r2SCAN+rVV10 run on Fd3̄m PrPt₂(110) on top of Pnma YF₃(010) finished: shortest distance across = 2.40 Å, interface dipole = -0.771 eV
r2SCAN+rVV10 run on Fm-3m Au(111) on I41/amd BaCu2O2(100) (remark: this method failed a lab check: work of separation) finished: work of separation = 1.19 J/m²
r2SCAN+rVV10 run on Fm3̄m Co₂FeAl(111) on top of Pm3̄n W(111) finished: work of separation = 6.34 J/m², shortest distance across = 2.42 Å, contact potential = -0.229 eV
r2SCAN+rVV10 run on Hf(0001)/Al-terminated Ti₂AlC(0001) interface finished: work of separation = 3.54 J/m², work of adhesion (at most twice the metal's surface energy) = 3.54 J/m², contact angle = 50.7 degrees, spacing = 2.43 Å
r2SCAN+rVV10 run on Cmcm BaZnOS(010) on Pm-3m BaSnO3(100), fit 3 finished: work of separation = 0.703 J/m², shortest distance across = 2.61 Å, interface dipole = 0.413 eV
r2SCAN+rVV10 with HSE06 band edges run on Fm3̄m Ar(100)/P4₃2₁2 ZnP₂(001) heterointerface finished: valence offset (film less substrate) = -5.84 eV, conduction offset (film less substrate) = 2.45 eV
r2SCAN run on YNiSi (Pnma, no. 62), (101) surface plane, no spin finished: surface energy = 1.14 J/m2
r2SCAN+rVV10 with HSE06 band edges run on R3̄c Ga₂O₃(0001)/P3̄c1 Mg₄Nb₂O₉(0001) heterointerface finished: valence offset (film less substrate) = 0.406 eV, conduction offset (film less substrate) = -0.206 eV